Formula & Space group & System & Functional & Remark & Result \\
\hline
monoclinic NaC2O2 & P21/c, #14 & - & PBEsol & - & calculated width of the largest electronic gap close to EF 2.466 eV; calculated energy of the lowest unoccupied state relative to the highest occupied state 2.466 eV \\
monoclinic KGeF2I & P21/m, #11 & - & SevenNet-0+D3(BJ) (machine-learned potential) & doubtful: it relaxed to a cell whose proportions differ from the given one's by over 8% & bulk modulus B0 15 GPa \\
InAl2N3 & Imm2 & neutral H interstitial, 54-atom cell & r²SCAN & - & maximum host-atom displacement Δr_max 0.247 Å \\
TaCo2Cu & P4/mmm & neutral Cu-on-Co antisite, 32-atom cell, from the pure elements & HSE06 & doubtful: it includes the strain energy of another functional's geometry & formation enthalpy 0.90 eV \\
trigonal HgPo & P3121, #152 & Al at the Hg position, 1 in 12 & HSE06 & doubtful & ΔE_sub 0.26 eV \\
CaIn2Ge2 & P-3m1 & - & r²SCAN & - & density of states N(E) averaged over approximately EF ± 0.2 eV 0.098 states/eV per atom \\
tetragonal Pt2CuAl3 & P-4m2, #115 & Pd at the Pt position, 1 in 8 & PBEsol & - & density of states N(E) averaged over approximately EF ± 0.4 eV 0.393 states/eV per atom \\
orthorhombic KRbAsOF5 & Imm2, #44 & - & r²SCAN & - & atomic volume 16.4 Å³ per atom \\